Computed values

When Mg on Si's site next to P on C's site in 4H-SiC [P63mc] (4H polytype, charge 0, Cs but nearly C3v symmetry, atom: the defect's Mg, with 4 C and 1 P as neighbours) is calculated with r2SCAN meta-GGA, the on-site force constant along the stiffest axis (all other atoms fixed) is 18.0 eV/Å², the on-site force constant along the intermediate principal axis (all other atoms fixed) is 13.6 eV/Å² and the on-site IFC (softest axis, other atoms fixed) is 12.1 eV/Å². When CH2CH2I on the Ru(0001) surface at a trimethylenemethane precoverage of 2.9 nm⁻² (1.02 nm² cell, tmm: trimethylenemethane) is calculated with rev-vdW-DF2 (remark: this method missed its lab check on clean surfaces; an adsorbed state may be short-lived), the ΔEf (vs. CH4(g), HI(g), H2(g)) is 1.88 eV. We ran rev-vdW-DF2 on the transition state for diffusion of P into the Si/Ti-terminated Ti5Si3(0001) surface (2.1 P atoms/nm², between its most stable site up to 2.15 Å deep and that 2.15 to 4.3 Å deep) and found that its maximum host-atom displacement Δr_max is 0.45 Å and its deformation energy E_def of the host lattice is 1.89 eV. We ran HSE06 hybrid DFT on a native O interstitial (O_i) in ordered Hf0.5Zr0.5O2 [Pc, No. 7] (overall spin moment 1 μB when the defect charge is +1, 0 μB when it is 0) (remark: one charge is never the lowest (negative U); the carrier changes its orbital on the way; the host also self-traps holes; from an extrapolated curve; such barriers missed their lab check, and real ones can be far lower) and found that its classical activation energy for hole capture at charge 0, from the CC diagram is 0.02 eV. We ran r2SCAN meta-GGA on cleavage along a (111) plane doped with Al at Cu sites in Cu [Fm-3m, No. 225] (Al areal density 2.01 nm⁻², i.e. 1 per 9 in-plane primitive cells, uncharged cell, interlayer spacing 2.06 Å at the cut) and found that its unrelaxed cleavage energy at full separation is 3.096 J/m^2. When an ordered monolayer of the amine C4H11N (R-NH2 → RNH2*, R = butyl) on bare tetragonal SrTiO3(001), TiO2-ended is calculated with optB88-vdW on rev-vdW-DF2 geometries (remark: not checked against measurements; a small difference, which magnifies errors), the reaction energy per additional molecule as coverage goes from 3.30 to 4.95 nm⁻² (negative if favourable) is -1.2 eV. When an O atom (bonded to 1 In and 3 Zn; 2.83 Å from the defect) at an O vacancy (charge 0; the missing O was bonded to 1 In and 3 Zn; nearest metals Zn at 1.7 Å, Zn at 1.7 Å, Zn at 1.7 Å, In at 2.5 Å and In at 3.4 Å) in amorphous In-Zn oxide (In:Zn = 1:5) is calculated with r2SCAN meta-GGA (remark: not checked against measurements; a learned potential made the glass; with the core hole its sign may differ), the initial-state chemical shift of the O 1s binding energy from its mean in the defect-free film is 0.12 eV and the O 1s binding energy shift in the initial-state approximation, relative to the same atom without the defect is 0.06 eV. When Mo-site Hf (Hf_Mo) in MoN [Pnma, No. 62] is calculated with r2SCAN meta-GGA (remark: not checked against measurements; the perfect host can distort, which makes this less sure), the solution energy of Hf relative to bulk Hf and bulk Mo is -1.94 eV. We ran r2SCAN on r2SCAN+rVV10 geometries on a surface Ge atom (bonded to 3 Ge, and to O of the adsorbate; 0.6 Å below the adsorbate-free surface's top heavy atom) beside intact adsorbed Si(OEt)4 on p(2×2) asymmetric-dimer reconstruction of clean Ge(100) (0.78 nm⁻² coverage) and found that its Bader atomic charge q(Ge) in the electronic ground state is 0.31 e and its Q_Bader of Ge (final state, incl. core-hole charge) is 0.11 e. We ran HSE06 on r2SCAN geometries on AlAs (space group F-43m) doped with Te to 1.4×10²¹ cm⁻³ (6.25% substitution of As) (neutral dopants in a periodic supercell, undoped r2SCAN lattice parameters, without SOC) (remark: not checked against measurements) and found that its band velocity at the Fermi surface normalized to the undoped band's (corrected for the dopant array's band folding) is 1.03, its fraction of spectral weight remaining in the unfolded band at the Fermi surface (FS) is 96 %, its fraction of the band's weight on tellurium at the Fermi surface is 4.8 % and its percentage contribution of the replaced atom to the undoped band at the Fermi level is 2.2 %. When a Li interstitial defect (Li_i) in Aurivillius-phase SrBi2Ta2O9 [Cmc21, No. 36] is calculated with DD-RSH-CAM, the shortest Li–O bond length, q = +1 is 1.76 Å. When the band of the C-C stretch of CH3 bonded to C (mixed with the symmetric N-C stretch of CH2 bonded to C and N; rock of CH3 bonded to C; the higher in wavenumber of 2 such; 5 modes per cell) at the reacting site after the step O-H* + Hf(NEt2)4 → O-Hf(NEt2)3* + HNEt2 on SiO2(101) (α-cristobalite, 4.9 single silanols/nm²) (cell area 1.6 nm²) is calculated with GGA-PBEsol (remark: such values missed their lab check in r2SCAN+rVV10; the product may have lower forms), the intensity-weighted harmonic frequency ΣI_iω_i/ΣI_i is 1025 1/cm.